monolayer GaSe in contact with Pd (111) by r²SCAN+rVV10 with HSE06 band edges (remark: this method failed a lab check: a barrier's change between two contacts, against spectra) -> n-type barrier height 1.218 eV, p-type barrier height 1.77 eV
Au2Ga/Si (100) contact by r²SCAN with HSE06 band edges (remark: this method failed its lab check) -> n-type barrier height 0.72 eV, p-type barrier height 0.40 eV
VCoSi/InGaAs2 (110) contact by r²SCAN with HSE06 band edges (remark: this method failed its lab check) -> n-type barrier height -0.14 eV, p-type barrier height 0.66 eV
Cu (100) (Fm-3m) on an Al2O3 (100) (C2/m) substrate by r²SCAN+rVV10 with HSE06 band edges (remark: this method failed a lab check: a barrier's change between two metals on one substrate) -> n-type barrier height 2.55 eV, p-type barrier height 4.08 eV [observed: Cu on Al2O3 (amorphous): Schottky barrier for electrons = 3.6 eV (ALD film on (100) Si, not crystallized, internal photoemission)]